## bare Ru(0001) versus methylated amorphous SiO2 (a model of SiOCH), with 2.8 Si-CH3 and 1.4 OH per nm², initial uptake of (2,4-dimethylpentadienyl)(ethylcyclopentadienyl)ruthenium after the inhibitor acetylacetone (enol) (100 Pa; a full layer wherever it stays), partial pressure of the precursor: 10 Pa
transition-state theory on optB88-vdW//r2SCAN+rVV10 (no better than guessing on published processes) results
remark: r2SCAN+rVV10 missed its lab check on sticking probabilities; first steps on ideal surfaces, not a film's selectivity; one patch of a glass that a learned potential made; the slab may have a lower form; this approach missed its lab check on selectivity; uptake on Ru(0001) may be too high; uptake on SiOCH may be too low
log10 of the uptake rate on Ru(0001) over that on SiOCH (250 °C): -1.1
log10 of the uptake rate on Ru(0001) over that on SiOCH (350 °C): -1.3